We ran r²SCAN on La on Hf's site next to interstitial Li in monoclinic HfO2 (P21/c) (charge 0) and found that its Bader charge of O (mean over 2 atoms 4.3 Å from the defect's centre) is -1.36 e and its Bader charge of O (one atom 4.7 Å from the defect's centre) is -1.35 e.